Simulation summary

Calculations on La7YHf6 in Amm2 with DFT-r2SCAN yield a mean distance from La to its 12 nearest neighbours of 3.614 Å.
Calculations on Hf3 La2 Y2 in Amm2, orthorhombic with DFT-r2SCAN yield a mean distance from La to its 12 nearest neighbours of 3.536 Å.